Calculated properties

formula  system  method  remark  r(B_attacked–N_leaving) [Å]  distance of the molecule's bromine atom from the attacked boron atom [Å]  distance between the Br of the molecule and the transferred H [Å]  distance of the transferred hydrogen atom from the leaving nitrogen atom [Å]
a-SiBCN (8 at.% H, Si28B24N54C8H10 supercell)  reaction B-N + HBr → B-Br + H-N of one molecule with one B-N bond, at one 1.44 Å bond picked as typical, with the attacked B bonded to 2 N and 1 C, and the leaving N to 1 H and 2 B at angles of 104° and 114° to the bond, in the product  r2SCAN+rVV10  the glass is a bond-switching model; the molecule splits at another bond first  4.25  1.98  4.90  1.01